Computed values

Pt6Zn5Zr (space group Cmmm) was studied in vdW-DF2 (remark: doubtful: it includes the strain energy of another functional's geometry), where its formation enthalpy equals -0.49 eV per atom. Within HSE06, Ti7Co6 (space group R-3m) (remark: doubtful: it includes the strain energy of another functional's geometry) is found to have a formation enthalpy of -0.01 eV per atom. Ba2MnO4S2U (space group I4/mmm) was studied in HSE06 (remark: doubtful: it includes the strain energy of another functional's geometry), where its formation enthalpy equals -2.60 eV per atom. As2In3P (space group Pm) was studied in r2SCAN+rVV10 (remark: doubtful: it includes the strain energy of another functional's geometry), where its formation enthalpy equals -0.35 eV per atom. GePd2Si3Ti4 (space group Amm2) was studied in r2SCAN, where its formation enthalpy equals -0.77 eV per atom. Within vdW-DF2, LiSe2Tb (space group R-3m) (remark: doubtful: it includes the strain energy of another functional's geometry) is found to have a formation enthalpy of -1.71 eV per atom. Br6CdMn2 (space group C2/m) was studied in N12 (remark: doubtful: it includes the strain energy of another functional's geometry), where its formation enthalpy equals -0.66 eV per atom. M'-type LuO4Ta was studied in MACE-MPA-0 (machine-learned potential), where its formation enthalpy equals -3.47 eV per atom. AlNaSi (space group P4/nmm) was studied in LDA, where its formation enthalpy equals -0.09 eV per atom. Within MACE-MPA-0 (machine-learned potential), As2Ba3La3PSe3 (space group Cm) is found to have a formation enthalpy of -1.73 eV per atom. Within LDA, BiCa2CdSb (space group Cmc21) (remark: doubtful: it includes the strain energy of another functional's geometry) is found to have a formation enthalpy of -0.81 eV per atom. Within WC, Mn2MoWPt2Ni2 (space group Fmmm) (remark: doubtful: it includes the strain energy of another functional's geometry) is found to have a formation enthalpy of -0.14 eV per atom. Cd6SSe4Te (space group C222) was studied in PET-OMat-S (machine-learned potential), where its formation enthalpy equals -0.59 eV per atom. Within PBEsol, InAlSe2 (space group Pmn21) is found to have a formation enthalpy of -0.54 eV per atom. Within PET-MAD-S 1.6 (machine-learned potential), Al2CaRh2 (space group P4/mbm) is found to have a formation enthalpy of -0.85 eV per atom. Pt2Se8SnTa (space group Pm) was studied in r2SCAN (remark: doubtful: it includes the strain energy of another functional's geometry), where its formation enthalpy equals -0.53 eV per atom. Within SCAN+rVV10, AgCu2Mg (space group I4/mmm) (remark: doubtful: it includes the strain energy of another functional's geometry) is found to have a formation enthalpy of -0.05 eV per atom. Within SevenNet-l3i5+D3(BJ) (machine-learned potential), AsCuO4 (space group I41md) is found to have a formation enthalpy of -0.84 eV per atom. Within PBEsol, Ag3Br2Cl2 (space group P-1) is found to have a formation enthalpy of -0.43 eV per atom. Within MS-PBEl, Ag7Au2PdSn2 (space group Cm) (remark: doubtful: it includes the strain energy of another functional's geometry) is found to have a formation enthalpy of -0.08 eV per atom. AuPtTi (space group I4mm) was studied in LDA (remark: doubtful: it includes the strain energy of another functional's geometry), where its formation enthalpy equals -0.74 eV per atom. Bi2HgSn (space group R-3m) was studied in PET-OMat-S (machine-learned potential) (remark: doubtful: it relaxed to a cell whose proportions differ from the given one's by over 8%), where its formation enthalpy equals 0.10 eV per atom. Within PBEsol, Ge5S2SeTe2 (space group Cm) is found to have a formation enthalpy of -0.16 eV per atom. Within r2SCAN, TaCr2S6 (space group P-31m) (remark: doubtful: it includes the strain energy of another functional's geometry) is found to have a formation enthalpy of -0.96 eV per atom. Within PBEsol, CdHg2S4Zn (space group I-42m) is found to have a formation enthalpy of -0.46 eV per atom. N3Y2Zr (space group P-3m1) was studied in vdW-DF3-opt2 (remark: doubtful: it includes the strain energy of another functional's geometry), where its formation enthalpy equals -2.00 eV per atom. Within r2SCAN, Au6Mn2Pd3 (space group C2/m) is found to have a formation enthalpy of -0.29 eV per atom. Within WC, Ba6NNa2P (space group P-3m1) (remark: doubtful: it includes the strain energy of another functional's geometry) is found to have a formation enthalpy of -0.39 eV per atom. BiGaSn2 (space group I-42d) was studied in PBEsol, where its formation enthalpy equals 0.06 eV per atom. Within optPBE-vdW, GaInLaY (space group P4mm) (remark: doubtful: it includes the strain energy of another functional's geometry) is found to have a formation enthalpy of -0.56 eV per atom. AsPd2Te (space group P-6m2) was studied in HSE06 (remark: doubtful: it includes the strain energy of another functional's geometry), where its formation enthalpy equals -0.40 eV per atom. In experiments on CrN (fcc, Fm-3m), the formation enthalpy is -123.5 kJ/mol (298 K). Within PBEsol, CrN (space group I4/m) is found to have a formation enthalpy of -0.59 eV per atom.